Computed values

1. ordered Si0.5Ge0.5 (P-6m2): DFT-HSE06 calculated energy gap 0.9 eV [expt.: Si0.5Ge0.5 (alloy, amorphous): optical gap 1.45 eV (film, hydrogenated a-Si,Ge:H, about 50 at.% Ge, glow discharge, Tauc plot)]
2. Hg2Sn2STe3 (Pmmm): HSEsol calculated energy gap 0.0 eV
3. SnPtSe4 (C2/m): DFT-HSE06 calculated energy gap 1.0 eV
4. Fe7Co2 (P-3m1): DFT-PBEsol calculated energy gap 0.0 eV